[RPBE] HfSnSe2S2, sheet, in-plane uniaxial ε = +1.6%, ⊥ shortest lattice translation: energy relative to the unstrained cell = 1.018 meV/atom, uniaxial stress, positive in tension = 0.418 N/m
[PET-OMat-S (machine-learned potential)] 21R-silicon carbide (space group R3m, rhombohedral), (0001) biaxial strain, ε∥ = +1.6%, ε⊥ = 0: energy relative to the unstrained cell = 9.245 meV/atom, mean in-plane stress, positive in tension = 8.517 GPa
[WC] BiSbSeTe2, sheet, +1.5% biaxial strain in its plane: energy relative to the unstrained cell = 3.601 meV/atom, mean in-plane stress, positive in tension = 1.163 N/m
[r2SCAN] InAl2BP4 (space group P3m1, trigonal), -0.75% uniaxial deformation along [0001]: energy relative to the unstrained cell = 0.733 meV/atom, uniaxial stress, positive in tension = -1.560 GPa
[PBE] BaSrTi2O6 (space group P4mm), +2.4% uniaxial strain along [100]: energy relative to the unstrained cell = 4.469 meV/atom, uniaxial stress, positive in tension = 4.631 GPa
[PET-MAD-S 1.6 (machine-learned potential)] Zn2Sc3AlO8 (zinc scandium aluminum oxide) (space group R-3m, rhombohedral), (0001) plane strained biaxially by +1%: energy relative to the unstrained cell = 2.388 meV/atom, mean in-plane stress, positive in tension = 3.359 GPa
[SevenNet-0 (machine-learned potential)] HgZnSSe (space group P3m1, trigonal), (0001) plane strained biaxially by -3%: energy relative to the unstrained cell = 11.89 meV/atom, mean in-plane stress, positive in tension = -2.621 GPa
[PBEsol] TiOsP (titanium osmium phosphide) (space group P-62m, hexagonal), (10-10) plane strained biaxially by -1%: energy relative to the unstrained cell = 4.230 meV/atom, mean in-plane stress, positive in tension = -4.697 GPa
[MACE-MPA-0 (machine-learned potential)] valentinite (antimony trioxide), (001) plane strained biaxially by +1.5%: energy relative to the unstrained cell = 1.415 meV/atom, mean in-plane stress, positive in tension = 0.789 GPa
[GFN1-xTB (tight binding)] boron nitride (space group P-6m2, hexagonal), +1.5% uniaxial deformation along [11-20]: energy relative to the unstrained cell = 4.870 meV/atom, uniaxial stress, positive in tension = 11.15 GPa
[LDA] Ga3AlN4 (gallium aluminum nitride) (space group P-43m, cubic), (110) plane strained biaxially by +1%: energy relative to the unstrained cell = 2.852 meV/atom, mean in-plane stress, positive in tension = 4.310 GPa
[PBEsol] ZnGaAlO4 (zinc gallium aluminum oxide) (space group Imma, orthorhombic), (100) plane strained biaxially by +4.5%: energy relative to the unstrained cell = 45.14 meV/atom, mean in-plane stress, positive in tension = 15.61 GPa
[PBE] tin telluride, sheet, in-plane uniaxial ε = +0.75%, ⊥ shortest lattice translation: energy relative to the unstrained cell = 0.227 meV/atom, uniaxial stress, positive in tension = 0.236 N/m
[PET-OMat-S (machine-learned potential)] InGaCuO4 (indium gallium copper oxide) (space group R3m, rhombohedral), ε = +1.5% along [11-20], all other strain components zero: energy relative to the unstrained cell = 1.572 meV/atom, uniaxial stress, positive in tension = 2.802 GPa
[PET-MAD-S 1.6 (machine-learned potential)] paraelectric lithium niobate, +3% uniaxial deformation along [1-100]: energy relative to the unstrained cell = 6.236 meV/atom, uniaxial stress, positive in tension = 6.283 GPa
[PBEsol] Sn3SiO8 (space group R-3, rhombohedral), (0001) plane strained biaxially by +1%: energy relative to the unstrained cell = 3.008 meV/atom, mean in-plane stress, positive in tension = 5.042 GPa